Q: What does DFT (r2SCAN) give for intermetallic MgMn2Pd5 [I4/mmm, No. 139]?
A: The average Bader volume per Mg atom is 5.5 Å3, the average Bader volume per Mn atom is 11.0 Å3 and the average Bader volume per Pd atom is 18.5 Å3.

Q: What does r2SCAN+rVV10 give for Zn4TeSe3 [P-43m]?
A: The Se quadrupolar asymmetry parameter η_Q is 0.00.

Task: estimate the DFT (r2SCAN) result for low-temperature phase MnBi [P63/mmc].
Answer: plasma frequency ω_p 5.19 eV, v_F,rms 8.17 ×10⁵ m/s, ρ_0λ product 16.7 ×10⁻¹⁶ Ω m², lowest Drude plasma frequency 5.17 eV, plasma frequency along the direction where it is highest 5.23 eV and electrical resistivity times electron mean free path (ρ·λ) for transport along the best axis 15.7 ×10⁻¹⁶ Ω m²

Task: estimate the DFT (r2SCAN) result for Ba2GdO4 (barium gadolinium oxide) [I4/mmm, No. 139].
Answer: plasma frequency ω_p 2.20 eV, v_F,rms 2.12 ×10⁵ m/s, ρ_0λ product 32.9 ×10⁻¹⁶ Ω m², lowest Drude plasma frequency 1.15 eV, plasma frequency along the direction where it is highest 2.57 eV and electrical resistivity times electron mean free path (ρ·λ) for transport along the best axis 30.1 ×10⁻¹⁶ Ω m²

Q: What does DFT (r2SCAN) give for intermetallic V2MnRh [P4/mmm, No. 123]?
A: The ΔE_f is -0.27 eV atom⁻¹.

Task: estimate the hybrid DFT (HSE06) result for Na3CrN3 (sodium chromium nitride) [Cmc2_1, No. 36].
Answer: calculated VBM–CBM gap 1.37 eV

Task: estimate the DFT (r2SCAN) result for palmierite-type Ba3Nb2O8 [R-3m].
Answer: r2SCAN-calculated gap in the absence of spin-orbit effects 5.27 eV

Q: What does DFT (r2SCAN) give for K2Bi(CO3)(PO4) [P2_1/m, No. 11]?
A: The ΔE_f is -2.01 eV atom⁻¹.